Computed values

CsTi$_3$Si$_2$O(PO$_4$)$_6$ (C2/c, no. 15); r2SCAN+U; second-order elastic constant C$_{44}$: 29.9 GPa; second-order elastic constant C$_{55}$: 18.2 GPa; second-order elastic constant C$_{66}$: 51.0 GPa; second-order elastic constant C$_{15}$: -0.5 GPa; second-order elastic constant C$_{25}$: 3.8 GPa; second-order elastic constant C$_{35}$: 7.4 GPa
C2AS (P2$_1$, no. 4); r2SCAN meta-GGA; second-order elastic constant C$_{46}$: -3.2 GPa
sodium phosphate dibasic (P2$_1$/c, no. 14); r2SCAN meta-GGA; second-order elastic constant C$_{46}$: 5.2 GPa
magnesium dodecaboride (Fm-3m, no. 225); r2SCAN meta-GGA; second-order elastic constant C$_{11}$: 358 GPa; second-order elastic constant C$_{12}$: 134 GPa; second-order elastic constant C$_{44}$: 243 GPa